Computed values

compound, space group, theory, result
MnPd5Zn4, "P4/mmm, tetragonal", r2SCAN, number of electrons in occupied 3d states per Mn atom 5.4; normalized first moment of the occupied Mn 3d projected density of states about E_F -3.52 eV; number of electrons in occupied 4d states per Pd atom 9.5; normalized first moment of the occupied Pd 4d projected density of states about E_F -3.35 eV; number of electrons in occupied 3d states per Zn atom 10; normalized first moment of the occupied Zn 3d projected density of states about E_F -7.49 eV
Ba8Ag2Al, Cm, r2SCAN, Ag-site V_zz -6.52 ×10²¹ V/m²; η of the EFG at Ag 0.59; Al-site V_zz 1.82 ×10²¹ V/m²; η of the EFG at Al 0.02; magnitude of C_Q(Al) 6.44 MHz; highest Al NQR frequency 1.93 MHz
WRu4Ga3, "R-3m, rhombohedral", r2SCAN, density of states at the Fermi level with spin-orbit coupling 0.31 per eV per atom
Li2SbPO2F6, "P1, triclinic", r2SCAN, computed min. direct gap (incl. SOC) 5.17 eV
Sc4RhPdCu2, "R-3m, rhombohedral", r2SCAN, mean Sc Bader volume 11.0 Å3; mean Rh Bader volume 26.5 Å3; mean Pd Bader volume 26.2 Å3; mean Cu Bader volume 20.2 Å3
Fe3Sn, "Pmmn, orthorhombic", r2SCAN, ε′(633 nm) -2.8; imaginary relative permittivity (2nk) at 633 nm 16
Ti9Se2, "Pbam, orthorhombic", r2SCAN, formation enthalpy -0.5 eV per atom
Pd3Pt2, "I4/mmm, tetragonal", r2SCAN, R at λ = 450 nm 68 %; R at λ = 550 nm 73 %; R at λ = 633 nm 77 %; R at λ = 650 nm 77 %
Ti4VN, "Cmc21, orthorhombic", r2SCAN, V/N 15 Å3/atom
Mo12NiSi3, Pmmm, r2SCAN, L* 82; redness (a*) 0.00; color parameter b* 1; CIELAB chroma C* 1
Sc11Ge10, "I4/mmm, tetragonal", r2SCAN, PDOS(E_F) of scandium 3d orbitals per eV per atom of Sc 0.78; PDOS(E_F) of germanium 4s orbitals per eV per atom of Ge 0.011; PDOS(E_F) of germanium 4p orbitals per eV per atom of Ge 0.14
Ta4Nb2Zn3C3, "C2/c, monoclinic", r2SCAN, PDOS(E_F) of tantalum 5d orbitals per eV per atom of Ta 0.39; PDOS(E_F) of niobium 4d orbitals per eV per atom of Nb 0.51; PDOS(E_F) of zinc 3d orbitals per eV per atom of Zn 0.009; PDOS(E_F) of carbon 2p orbitals per eV per atom of C 0.028